{"compound": "NaSnP", "space_group": "P63mc", "system": "(11-20) surface, 9.8 Å film", "method": "GGA-PBEsol", "ionization potential (IP) [eV]": 3.76}
{"compound": "MnBi2Se2Te2", "space_group": "#160", "system": "isolated sheet, 2 monolayers", "method": "MACE-MPA-0+D3(BJ) (machine-learned potential)", "cleaving energy [J/m^2]": 0.50}